Task: estimate the r²SCAN result for Cu5Ni4Pd4 (I4/m).
Answer: worst-axis ρ0λ 14.7 ×10⁻¹⁶ Ω m² and spin polarization of the current 68 %

Q: What does r²SCAN give for In2MgNi2 (P21/m)?
A: The worst-axis ρ0λ is 16.8 ×10⁻¹⁶ Ω m².

Q: What does r²SCAN give for Al4Au3La2Sn (P-4m2)?
A: The worst-axis ρ0λ is 42.1 ×10⁻¹⁶ Ω m².

Q: What does r²SCAN give for In3Pt (Pnma)?
A: The worst-axis ρ0λ is 23.4 ×10⁻¹⁶ Ω m².